## copper molybdate-III (space group P-1, #2), (100) surface, 9.3 Å thick film
DFT-r2SCAN results
remark: not the ground state
total magnetic moment per atom: 0.2 μB per atom

## CaMnIrGe2 (space group I-4m2, #119)
DFT-r2SCAN results
total magnetic moment per atom: 0.6 μB per atom